At the r²SCAN level, Zn2SnO4 (P4122) doped with 1.5×10^21 cm^-3 W on Sn sites (12.5% substitution) (neutral dopants arranged periodically, fixed undoped r2SCAN cell, without spin-orbit interaction) (remark: not checked against measurements; dopant states pin the Fermi level, so the carrier count is an estimate) shows a total magnetization per dopant atom of 1.81 Bohr magnetons, a local magnetic moment of W of 1.39 Bohr magnetons and a spin magnetic moment on the atoms coordinating W of 0.07 Bohr magnetons.

At the RPBE on rescaled r2SCAN geometries level, S bound to a monovacancy in Ti [P63/mmc] (S neighboring 10 Ti, incl. vacancy formation, μ_S from H2S with H2 as product) (remark: not checked against measurements) shows an E_sol (no ZPE) of -0.50 eV and a zero-point-corrected dissolution energy (zero-point term from r²SCAN) of -0.59 eV.

At the r²SCAN level, threefold-coordinated Si with three N neighbours and one dangling bond, near the interface of SiO2 on Si3N4 (2.0 Å into the amorphous Si3N4 from interface 1, total charge +1, reaction: Si-H → bare Si + H on a nearby anion) (remark: one path at one site in one model; not checked against measurements) shows an energy of the transition state relative to the neutral passivated site alone and a hole at the valence edge of amorphous Si3N4 of 2.33 eV and an energy of the final state relative to the neutral passivated site alone and a hole at the valence edge of amorphous Si3N4 of 1.86 eV.

According to r2SCAN+rVV10, a surface O atom (bonded to 3 Ru, and to Hf of the adsorbate; 0.1 Å above the adsorbate-free surface's top heavy atom) beside intact adsorbed Hf(OtBu)4 on Ru(0001) with one hcp-bound O atom per four top-layer Ru atoms (2×2 periodicity) (adsorbate coverage of 0.57 per nm²) (remark: a bond of the surface opens) has a shortest O–Ru bond of 2.05 Å, a length of the longest oxygen–ruthenium bond of 2.06 Å and an O–Hf bond length to the adsorbate of 2.17 Å.

At the r2SCAN+rVV10//rev-vdW-DF2 level, the reaction Hf(NH2)Cp2Cl2* → HfCp2(NH)Cl2* + H* on Hf/N-terminated HfN(100) (remark: the same calculation in rev-vdW-DF2 missed its lab check; an adsorbate's ring lies on the surface, and has nearly left its metal) shows an activation barrier relative to the adsorbed reactant of 0.90 eV.

According to r2SCAN+rVV10, a gain peak (mostly the O-H stretch of weakly hydrogen-bonded OH bonded to Si; the higher in wavenumber of 2 such) in the infrared difference spectrum (after less before, reacting groups only, field normal to the surface, 20 cm-1 line width) of the step O-MoOCl3* + NH3 → O-MoOCl2(NH2)* + HCl (earlier: MoOCl4 binds at O-H and loses Cl as HCl) on α-cristobalite SiO2(101) surface with 4.9 single silanol groups per nm² (slab model with a cell area of 1.6 nm²) (remark: such values missed their lab check in r2SCAN+rVV10; the product may have lower forms) has a harm. freq. of 3702 cm^-1.

At the PBEsol on rescaled r2SCAN geometries level, interstitial O in PtAl2 [Fm-3m] (under 1 bar each of H2O and H2, if no compound forms) (remark: not checked against measurements; the lowest interstitial has a host atom off its site, which may take a high barrier to reach; in the undisturbed crystal it would dissolve less, bind to vacancies more strongly and perhaps move faster; beyond the dilute limit, so only a formal value) shows a common logarithm of the equilibrium O-to-host atom ratio in solid solution at 400 °C of -1.9 and a common logarithm of the equilibrium O-to-host atom ratio in solid solution at 800 °C of -1.2.

At the binary-encounter-Bethe (BEB) theory on G0W0 levels//ωB97X-D3(BJ) level, gaseous SiH3SiH (name: silylsilylene) (remark: not checked against measurements) shows a total ionisation cross section σ_ion for 70 eV electrons of 9.30 Å², a total ionisation cross section σ_ion for 100 eV electrons of 8.42 Å², a total ionisation cross section σ_ion for 200 eV electrons of 6.02 Å², a total ionisation cross section σ_ion for 500 eV electrons of 3.26 Å² and a total ionisation cross section σ_ion for 1000 eV electrons of 1.91 Å².

According to rev-vdW-DF2, atomic O adsorbed on Rh(211) precovered with 3.7 CHC per nm² (1.07 nm² cell) (remark: this method missed its lab check on clean surfaces) has a formation energy relative to H2O(g) and H2(g) of 0.43 eV and a ΔΔE_ads vs. clean surface (positive = weaker binding) of 0.33 eV.

According to r2SCAN+rVV10//rev-vdW-DF2, SiCl4 adsorbed on Ni(111) (remark: the same calculation in rev-vdW-DF2 missed its lab check on binding energies) has a Gibbs adsorption energy within the harmonic approximation at 200 °C and 10 Pa of 0.60 eV, a Gibbs adsorption energy within the harmonic approximation at 300 °C and 10 Pa of 0.83 eV and a Gibbs adsorption energy within the harmonic approximation at 400 °C and 10 Pa of 1.06 eV.

According to TASK, a regular Si-Si bond with added F near the interface of SiO2 on relaxed Si0.25Ge0.75(001) (0.7 Å into the Si0.25Ge0.75 from interface 2) (remark: one site in one model; shallow levels aren't counted; the passivant doesn't stay bonded at the defect; the defect moves or rebonds away from this site) has a stable charge state q for EF anywhere in the Si0.25Ge0.75 band gap of -1 e.

According to r2SCAN on PBEsol geometries, randomly placed interstitial H atoms in Al3Sc [Pm-3m] (5.8 per 100 lattice sites, begun on the site that a DFT search chose) (remark: the interstitials may not be on their most stable site) has a ΔE per interstitial, started instead from the MLIP-selected site of -0.02 eV.

According to rev-vdW-DF2, the SiH2I2/CoSi(100) adsorption system (Co/Si-terminated, 4.3 PF3/nm² preadsorbed) (periodic surface cell of 1.17 square nanometres) (remark: this method missed its lab check on clean surfaces) has a ΔE_ads (negative for stable adsorption) of -0.92 eV.

At the r2SCAN+rVV10 level, the etch step (*Ge)2Ge(OH)2 + HF(g) → (*Ge)GeF(OH)2 + *GeH (HF breaking the Ge-Ge back bond; once the site has reacted with 1 H2O) on Ge(100)-(2×1):H with one H per dimer atom (lateral cell size: 1.28 nm²) (remark: not checked against measurements) shows an adsorption energy ΔE_ads of the unreacted species (more negative = more strongly bound) of -0.61 eV and a product energy minus the sum of the isolated reactant energies of -0.20 eV.

At the HSE06 on r2SCAN geometries level, a Ga atom (bonded to 4 O; 3.38 Å from the defect) at an O vacancy (charge 0; the missing O was bonded to 1 In, 1 Ga and 1 Zn; nearest metals Ga at 1.7 Å, Zn at 1.7 Å, In at 2.2 Å, In at 3.0 Å and Zn at 3.3 Å) in amorphous multicomponent oxide with In, Ga and Zn cations in a mole ratio of 2:1:3 (remark: such values missed their lab check; a learned potential made the glass) shows a ⁷¹Ga QCC (C_Q) of 19.5 MHz.

According to DD-PBE0 on HSE06 geometries, a substitutional Pd impurity at the Sn site (PdSn) in rutile SnO2 (charge +1, spin 1/2, about C2v symmetry, nucleus: O with 1 Pd at 1.95 Å and 2 Sn at 2.10 Å, 3.9 Å from the atom with the most spin) (remark: the sign means little, as η is near 1) has a ¹⁷O CQ of 8.10 MHz.

According to ωB97M-V//ωB97X-D3(BJ), the gas-phase oxidative addition TaHCp2 + NH3 → TaH2(NH2)Cp2 (remark: this method missed its lab check on transition metals' reaction enthalpies; strong spin-orbit coupling is left out) has a ΔH_rxn at 298 K of -85.5 kJ mol⁻¹, a reaction free energy ΔG at 100 °C and 1 bar of -22.4 kJ mol⁻¹, a reaction free energy ΔG at 200 °C and 1 bar of -5.6 kJ mol⁻¹, a reaction free energy ΔG at 300 °C and 1 bar of 11.0 kJ mol⁻¹ and a reaction free energy ΔG at 400 °C and 1 bar of 27.4 kJ mol⁻¹.

At the r²SCAN level, Ag on Zn's site next to Si on Zn's site in wurtzite ZnO [P63mc] (charge +2, C1 symmetry, atom: the defect's Si, with 4 O as neighbours) shows a largest eigenvalue of the on-site force-constant matrix (all other atoms held fixed) of 43.4 eV/Å², an on-site force constant along the intermediate principal axis (all other atoms fixed) of 37.9 eV/Å² and a minimum principal value of the onsite force-constant tensor Φii (all other atoms clamped) of 37.2 eV/Å².

According to binary-encounter-Bethe (BEB) theory on Hartree-Fock orbitals with an ωB97M-V threshold, gaseous BCl(OH2) (name: aquachloroboron) (remark: this method missed its lab check) has a maximum total EI cross section of 7.08 Å².

At the PBE0-D3(BJ)//ωB97X-D3(BJ) level, gas-phase dissociative electron capture by [MoCl5(py)] producing Cl⁻ and neutral [MoCl4(py)] (py: pyridine) (remark: not checked against measurements) shows a thermochemical onset at 0 K of -1.67 eV.

At the r²SCAN level, an In atom (bonded to 5 O at 2.12 to 2.23 Å) in amorphous In-Zn oxide (In:Zn = 2:1) (defect-free, quenched sample 6) (remark: such values missed their lab check, which had only other elements; a learned potential made the glass) shows an indium-115 quadrupolar coupling C_Q of 119 MHz and an asymmetry ηQ of the quadrupole coupling tensor of 0.17.

According to HSE06//r2SCAN+rVV10, the removal of one surface atom as GaF3(g) on initially bare GaAs(110), after adsorbing 11.8 F per nm² (1.35 nm² cell) (remark: not checked against measurements; a rebuilt layer, which a real surface needn't reach; an upper bound) has a ΔE_removal at the most favorable site found, with any ligands drawn from the surface of 2.02 eV.

At the r²SCAN level, an O atom (bonded to 5 In at 2.21 to 2.55 Å) in amorphous ternary oxide containing indium and gallium in a mole ratio of 1 to 1 (pristine structure from quench run 5) (remark: such values missed their lab check; a learned potential made the glass) shows a ¹⁷O quadrupole coupling constant (C_Q) of 1.75 MHz and an asymmetry ηQ of the quadrupole coupling tensor of 0.67.

At the PBEsol ΔSCF on r2SCAN geometries level, an O atom (bonded to 3 Hf at 2.10 to 2.45 Å and 1 La at 2.29 Å; bonded to the added La; 3.2 Å into the monoclinic HfO2(010) from the electrode's outer plane) at La on Ti's site (1.0 Å outside the electrode's outer plane) in a stack of TiN(001)/m-HfO2(010)/TiN(001) stack (remark: atoms' shifts narrowly missed their lab check; one small model of the interface; the stack has a lower, rebuilt form; includes a wider rearrangement of the stack; the shift's zero is unsure by a few tenths of an eV) shows an O 1s binding energy shift referenced to the average in defect-free monoclinic HfO2(010) at 3–5.5 Å from the metal of -0.49 eV, an O 1s core-level shift in the initial-state approximation, referenced to the average over sites 3–5.5 Å from the metal in defect-free m-HfO2(010) of -0.36 eV and an O 1s ΔBE, final-state part (ref. mean line 3–5.5 Å from the metal in defect-free m-HfO2(010)) of -0.13 eV.